{"compound": "Ca3Pd2Ge2", "space_group": "Pbcm", "method": "r²SCAN", "volume [Å³ per atom]": 22.1}
{"compound": "Sr2AgIn6", "space_group": "P-3m1", "method": "r²SCAN", "abs. cross section per particle volume (small sphere in water, 400–700 nm) [μm²/μm³]": 17, "abs. cross section per particle volume (small sphere in water, 700–1350 nm) [μm²/μm³]": 3.8}
{"compound": "MnRh4Ga3", "space_group": "R-3m", "method": "r²SCAN", "ε′(633 nm)": 6.2, "imaginary relative permittivity (2nk) at 633 nm": 18}
{"compound": "ZrTiTe4", "space_group": "P2/m", "method": "r2SCAN+rVV10", "centroid of the occupied Te 5p PDOS (EF = 0) [eV]": -2.76}
{"compound": "CaNiSi2", "space_group": "P63/mmc", "method": "r²SCAN", "principal EFG component Vzz at the Ca site [×10²¹ V/m²]": 0.38, "Ca-site field-gradient asymmetry parameter": 0.00, "Ca NQCC (absolute value) [MHz]": 0.371, "highest Ca NQR frequency [MHz]": 0.079, "principal EFG component Vzz at the Si site [×10²¹ V/m²]": 1.10, "Si-site field-gradient asymmetry parameter": 0.00}
{"compound": "CaNi12", "space_group": "I4/mmm", "method": "r²SCAN", "average Ca Bader charge [e]": 1.36, "average Ni Bader charge [e]": -0.11}
{"compound": "CsU(PO4)2", "space_group": "C2/m", "method": "r2SCAN+U", "Pugh's ratio B/G": 1.53, "longitudinal sound velocity vL [km s⁻¹]": 3.23, "speed of sound (transverse waves) [km s⁻¹]": 1.91, "Debye-averaged speed of sound [km s⁻¹]": 2.11, "θD [K]": 238, "amorphous limit of the lattice thermal conductivity [W/m·K]": 0.56}
{"compound": "Pd2B", "space_group": "Pnnm", "method": "r²SCAN", "resistivity–mean free path product along the worst axis [×10⁻¹⁶ Ω m²]": 22.3}
{"compound": "ZrTaFe", "space_group": "Imma", "method": "r²SCAN", "Fe–Fe nearest-neighbor distance [angstrom]": 2.62, "shortest Ta–Fe bond length [angstrom]": 2.63, "shortest Zr–Fe bond length [angstrom]": 3.01}
{"compound": "TiCoAl", "space_group": "P63/mmc", "method": "r²SCAN", "volume [Å³ per atom]": 13.7}
{"compound": "BaAg2SiSe4", "space_group": "I222", "method": "r2SCAN+rVV10", "conduction-band density-of-states effective mass [m_e]": 0.24, "Nc at 300 K [cm^-3]": 2.9e+18, "energy of the next conduction band above the lowest one [eV]": 1.47, "mh [m_e]": 0.38, "hole DOS mass mdh [m_e]": 0.38, "NV (300 K) [cm^-3]": 5.8e+18}
{"compound": "Rb3La2PuS6", "space_group": "C2/m", "method": "r2SCAN+rVV10", "volume [Å³ per atom]": 29.7}
{"compound": "AgAu2In2", "space_group": "Pmmn", "method": "r²SCAN", "mean imaginary dielectric constant ε₂ due to interband transitions at wavelengths of 800 to 2500 nm": 33}
{"compound": "Ni3Cu2Ga8", "space_group": "Cmmm", "method": "r²SCAN", "reflectivity for light of wavelength 450 nm [%]": 55, "reflectivity for light of wavelength 550 nm [%]": 54, "reflectivity for light of wavelength 633 nm [%]": 58, "reflectivity for light of wavelength 650 nm [%]": 59}
{"compound": "CdInSbSe", "space_group": "R3m", "method": "r2SCAN+rVV10", "11 component of the elastic stiffness tensor in Voigt notation [GPa]": 78.8, "12 component of the elastic stiffness tensor in Voigt notation [GPa]": 34.9, "13 component of the elastic stiffness tensor in Voigt notation [GPa]": 30.8, "33 component of the elastic stiffness tensor in Voigt notation [GPa]": 82.3, "44 component of the elastic stiffness tensor in Voigt notation [GPa]": 15.8, "14 component of the elastic stiffness tensor in Voigt notation [GPa]": -7.0}
{"compound": "CsLaGeSe4", "space_group": "P21", "method": "r2SCAN+rVV10 shifted to the HSE06 gap", "long-wavelength refractive index": 2.35, "electronic part of the relative permittivity (εel)": 5.51, "n at 589 nm": 2.51, "long-wavelength birefringence": 0.104, "birefringence (λ = 589 nm)": 0.150, "lowest photon energy with direct absorption coefficient α_dir ≥ 1 μm⁻¹ [eV]": 2.82}
{"compound": "CdInNpCl6", "space_group": "P-31c", "method": "r2SCAN+U", "hull distance [meV/atom]": 63, "density [g cm⁻³]": 3.85}
{"compound": "MgZnO2", "space_group": "Pmc21", "method": "r2SCAN shifted to the HSE06 gap", "long-wavelength refractive index": 1.77, "electronic part of the relative permittivity (εel)": 3.12, "n at 589 nm": 1.80, "long-wavelength birefringence": 0.012, "birefringence (λ = 589 nm)": 0.014, "Abbe's number": 29}
{"compound": "Sn3Se3S", "space_group": "P21/m", "method": "r2SCAN+rVV10", "modulus of rigidity [GPa]": 18.6, "Young's modulus of elasticity [GPa]": 47.2, "Poisson ratio": 0.27, "density [g cm⁻³]": 5.66, "incompressibility K [GPa]": 30.0, "universal anisotropic index": 1.1}
{"compound": "HfNb2AlC2", "space_group": "P63/mmc", "method": "r²SCAN", "resistivity–mean free path product along the worst axis [×10⁻¹⁶ Ω m²]": 62.0}
{"compound": "Sc2Fe3Pt", "space_group": "P63/mmc", "method": "r²SCAN", "intraband plasma frequency [eV]": 2.88, "RMS Fermi velocity [×10⁵ m/s]": 2.92, "ρλ [×10⁻¹⁶ Ω m²]": 21.2, "lowest plasma frequency ωp [eV]": 2.86, "largest intraband plasma frequency [eV]": 2.92, "resistivity × MFP along the best axis [×10⁻¹⁶ Ω m²]": 20.2}
{"compound": "PuPtIn", "space_group": "P-62m", "method": "r²SCAN", "Pu 6d orbital occupancy per atom": 2.4, "centroid of the occupied Pu 6d PDOS (EF = 0) [eV]": -3.07, "Pu 5f orbital occupancy per atom": 5.4, "centroid of the occupied Pu 5f PDOS (EF = 0) [eV]": -1.05, "Pt 5d orbital occupancy per atom": 8.9, "centroid of the occupied Pt 5d PDOS (EF = 0) [eV]": -3.58}
{"compound": "Sr2AgO2Cl", "space_group": "R-3m", "method": "r²SCAN", "hull distance [meV/atom]": 0.0, "cohesive energy [eV/atom]": 4.53, "density [g cm⁻³]": 4.38}
{"compound": "Y6Ga2S", "space_group": "P21/c", "method": "r²SCAN", "compression modulus [GPa]": 59}